| formula | space group | case | method | remark | result |
|---|---|---|---|---|---|
| ordered CuIn0.5Al0.5O2 | C2/m | - | GGA-PBE | - | E_form -1.55 eV per atom |
| ordered K0.5Na0.5F | R-3m | - | GGA-PBEsol | - | lowest optical-branch frequency at the BZ center (negative for an imaginary mode) 136.4 cm⁻¹; average ε∞ 1.987 |
| NbCrN2 | P4/mmm | - | MACE-MPA-0 (machine-learned potential) | - | polycrystalline shear modulus in the Voigt-Reuss-Hill approximation 56.04 GPa; Young's modulus (Voigt–Reuss–Hill average) 155.3 GPa; single-crystal elastic constant C11 306.5 GPa; single-crystal elastic constant C12 263.3 GPa; single-crystal elastic constant C13 113.5 GPa; single-crystal elastic constant C33 452.8 GPa |
| ordered Hf0.25Ti0.75Si | Pmmm | -1% biaxial strain parallel to (010) | PET-MAD-S 1.6 (machine-learned potential) | - | elastic strain energy 1.981 meV atom⁻¹; mean in-plane stress σ∥ (positive = tensile) -2.170 GPa |
| BaSrFeBiO6 | F-43m | - | revTPSS | not the ground state | magnetic moment 0.29 μB per atom |
| Ga2BAl3N6 | P31m | +2% biaxial strain in the (0001) plane, other dimensions held | GGA-PBEsol | - | hole effective mass (harmonic mean over directions) 0.630 m₀; elastic strain energy 12.67 meV atom⁻¹; mean in-plane stress σ∥ (positive = tensile) 10.10 GPa |
| ordered Hf0.25Ti0.75O2 | Cm | - | PET-OMat-S (machine-learned potential) | - | V/N 12.9 Å3/atom |
| YPbAsI2 | P-6m2 | - | r²SCAN+rVV10 | - | E_form -0.73 eV per atom |